[PBEsol] LiReSbBi (I4/mmm, No. 139): unit cell dimension a = 4.057 angstrom, c = 20.75 angstrom, volumetric mass density = 10.19 g/cm^3, ⟨dNN⟩ = 2.860 angstrom
[PBE] Sr2BiTaO6 (strontium bismuth tantalum oxide) (P4/mmm, No. 123): unit cell dimension a = 4.274 angstrom, c = 8.562 angstrom, volumetric mass density = 7.019 g/cm^3, ⟨dNN⟩ = 2.246 angstrom